DFT results

TiSnO₄ [I4₁md], (100) face | r2SCAN+U+rVV10 | ionisation energy 7.92 eV
Ge₃VS₈F₄₈ [P1̄] | r2SCAN+rVV10 (remark: the magnetic order is undecided) | largest local moment 0.76 Bohr magnetons | magnetisation μ_0M 0.01 T | energy of the lowest non-ferromagnetic order relative to the ferromagnetic state 0.0 meV per magnetic atom
Bi₃AsSe₃ [R3m], elements: metals | r2SCAN | lowest E_f (antisite pair) 0.13 eV
CaFe₃O₅ [Cmcm] | HSE06 | theoretical E_g (direct) 0.98 eV
BaAl2Ge2 [Pnma], (001) surface | r2SCAN (remark: on (001), N next to Al and Ba, H to Ge) | E_ads(dissociated NH₃, adjacent fragments, r2SCAN) -1.15 eV
scheelite SrWO₄ | PBEsol | elastic shear modulus 33 GPa | modulus of elasticity 85 GPa
Sc₂In₂N [R3̄m] | r2SCAN | elastic shear modulus 40 GPa | modulus of elasticity 105 GPa
Zr₃NbC₄ [R3̄m], Heᵢ defect | revTPSS | He–host binding energy for a single guest atom -4.31 eV | excess volume of the cell with one added He atom over the pristine cell 4.9 Å^3 | He-induced change in net cell magnetic moment (one atom added) 0.00 Bohr magnetons
anti-K2NiF4-type Ca₄Sb₂O, (001) face | band alignment in G0W0 (on r2SCAN's bands) | G0W0 ionization potential of the most stable surface 4.72 eV | electron affinity from one-shot GW 2.58 eV
Hf₇WO₁₆ [P1] | r2SCAN | largest local moment 0.92 Bohr magnetons | magnetisation μ_0M 0.00 T | energy of the lowest non-ferromagnetic order relative to the ferromagnetic state -1 meV per magnetic atom
TiNbC₂ [R3̄m] | r2SCAN | elastic shear modulus 210 GPa | modulus of elasticity 507 GPa
Mn₅GeSi₂ [Amm2], Oᵢ defect | r2SCAN | O–host binding energy for a single guest atom 2.51 eV | excess volume of the cell with one added O atom over the pristine cell 4.7 Å^3 | O-induced change in net cell magnetic moment (one atom added) 0.74 Bohr magnetons